{"formula": "ZrCr2Mn", "sg": "F-43m", "case": "in the TiCr2Mn lattice", "xc": "r2SCAN", "remark": "doubtful", "average distance from each atom to its closest neighbor [Å]": 2.501, "average distance from the Zr site to its 8 nearest neighbors [Å]": 2.501}
{"formula": "SrIrAl4Si2", "sg": "P4/mmm", "case": "in the CaIrAl4Si2 lattice", "xc": "r2SCAN", "average distance from each atom to its closest neighbor [Å]": 2.555, "average distance from the Sr site to its 16 nearest neighbors [Å]": 3.318}
{"formula": "L12 Pd3Ag", "case": "(001)-plane biaxial strain: -2.25%, cell clamped out of plane", "xc": "r2SCAN", "average distance from each atom to its closest neighbor [Å]": 2.731, "shortest bond length from Ag to its first coordination sphere [Å]": 2.731, "longest Ag bond length in the first coordination shell [Å]": 2.763}
{"formula": "Ag3AlGa2O6", "sg": "C2/m", "case": "+2% uniaxial strain along [001], other dimensions held", "xc": "r2SCAN", "average distance from each atom to its closest neighbor [Å]": 1.997, "shortest bond length from O to its first coordination sphere [Å]": 1.933, "longest O bond length in the first coordination shell [Å]": 2.144}
{"formula": "Sc3Si", "sg": "Pm-3m", "case": "in the Sc3Ga lattice", "xc": "r2SCAN", "average distance from each atom to its closest neighbor [Å]": 3.095, "average distance from the Si site to its 12 nearest neighbors [Å]": 3.095}
{"formula": "Rb2TlKH4", "sg": "Cmmm", "case": "in the CsRb2KH4 lattice", "xc": "HSE06", "average distance from each atom to its closest neighbor [Å]": 3.005, "average distance from the Tl site to its 6 nearest neighbors [Å]": 3.009}
{"formula": "LuInB2O6", "sg": "R-3", "case": "on the lattice of LuGaB2O6", "xc": "r2SCAN", "average distance from each atom to its closest neighbor [Å]": 1.511, "average distance from the In site to its 6 nearest neighbors [Å]": 2.097}
{"formula": "NbRuRhAl", "sg": "I-4m2", "case": "in the NbRuNiAl lattice", "xc": "r2SCAN", "average distance from each atom to its closest neighbor [Å]": 2.653, "average distance from the Rh site to its 12 nearest neighbors [Å]": 2.717}
{"formula": "Nb10CoRh", "sg": "C2/m", "case": "+3% biaxial strain in the (100) plane, other dimensions held", "xc": "PBEsol", "average distance from each atom to its closest neighbor [Å]": 2.802, "shortest bond length from Co to its first coordination sphere [Å]": 2.793, "longest Co bond length in the first coordination shell [Å]": 2.822}
{"formula": "Hf5ZrGa2N2", "sg": "Amm2", "case": "in the ZrV5Ga2N2 lattice", "xc": "r2SCAN", "average distance from each atom to its closest neighbor [Å]": 2.173, "average distance from the Hf site to its 2 nearest neighbors [Å]": 2.079}
{"formula": "Ga2AlBAs4", "sg": "I-42m", "case": "on the lattice of Ga2AlBP4", "xc": "r2SCAN", "average distance from each atom to its closest neighbor [Å]": 2.152, "mean distance between the As site and its first-shell neighbors [Å]": 2.033}
{"formula": "Ta2V2CN", "sg": "P3m1", "case": "in the Ta2Nb2CN lattice", "xc": "r2SCAN", "average distance from each atom to its closest neighbor [Å]": 2.135, "average distance from the V site to its 3 nearest neighbors [Å]": 2.096}
{"formula": "Nb4Rh4Sn3Sb", "sg": "P-43m", "case": "in the Nb4Rh4Bi3Sb lattice", "xc": "r2SCAN", "average distance from each atom to its closest neighbor [Å]": 2.712, "average distance from the Sn site to its 4 nearest neighbors [Å]": 2.731}
{"formula": "Mg2HgZn2Te5", "sg": "R3m", "case": "+6.75% [0001]/[11-20] shear strain", "xc": "HSE06", "average distance from each atom to its closest neighbor [Å]": 2.723, "shortest bond length from Te to its first coordination sphere [Å]": 2.665, "longest Te bond length in the first coordination shell [Å]": 2.823}
{"formula": "HfNbO4", "sg": "I4_1md", "xc": "r2SCAN", "average distance from each atom to its closest neighbor [Å]": 2.033, "lattice parameter along the a axis [Å]": 6.806, "c-axis lattice parameter [Å]": 6.333, "average distance from the Nb site to its 6 nearest neighbors [Å]": 2.049}
{"formula": "Sr3PtO4", "sg": "I4/mmm", "xc": "HSE06", "average distance from each atom to its closest neighbor [Å]": 2.239, "lattice parameter along the a axis [Å]": 6.139, "c-axis lattice parameter [Å]": 6.698, "mean distance between the Sr site and its first-shell neighbors [Å]": 2.660}
{"formula": "Zr3ZnN", "sg": "Pm-3m", "case": "in the Ti3ZnN lattice", "xc": "r2SCAN", "average distance from each atom to its closest neighbor [Å]": 2.212, "average distance from the Zr site to its 2 nearest neighbors [Å]": 2.043}
{"formula": "Sr2Cu", "sg": "Fm-3m", "case": "on the lattice of Sr2Rh", "xc": "PBEsol", "average distance from each atom to its closest neighbor [Å]": 3.116, "average distance from the Cu site to its 8 nearest neighbors [Å]": 3.116}
{"formula": "TiMoPd", "sg": "P4/nmm", "case": "in the VMoPd lattice", "xc": "r2SCAN", "average distance from each atom to its closest neighbor [Å]": 2.593, "average distance from the Ti site to its 14 nearest neighbors [Å]": 2.841}
{"formula": "AgCdAsS4", "sg": "I-4", "case": "in the AgZnAsS4 lattice", "xc": "r2SCAN", "average distance from each atom to its closest neighbor [Å]": 2.286, "average distance from the Cd site to its 4 nearest neighbors [Å]": 2.532}
{"formula": "PdMn8", "sg": "I4/mmm", "case": "in the PdNi8 lattice", "xc": "r2SCAN", "average distance from each atom to its closest neighbor [Å]": 2.373, "average distance from the Mn site to its 12 nearest neighbors [Å]": 2.494}
{"formula": "BaPt2Zn2", "sg": "I4/mmm", "case": "+1.12% [100]/[001] shear strain", "xc": "r2SCAN", "average distance from each atom to its closest neighbor [Å]": 2.735, "shortest bond length from Pt to its first coordination sphere [Å]": 2.578, "longest Pt bond length in the first coordination shell [Å]": 2.720}
{"formula": "WC-type NbN", "sg": "P-6m2", "case": "+3% shear strain between [11-20] and [1-100]", "xc": "PBEsol", "average distance from each atom to its closest neighbor [Å]": 2.205, "shortest bond length from N to its first coordination sphere [Å]": 2.205, "longest N bond length in the first coordination shell [Å]": 2.228}
{"formula": "B-type Y2O3", "case": "+3.38% [100]/[010] shear strain", "xc": "r2SCAN", "average distance from each atom to its closest neighbor [Å]": 2.230, "shortest bond length from Y to its first coordination sphere [Å]": 2.186, "longest Y bond length in the first coordination shell [Å]": 2.712}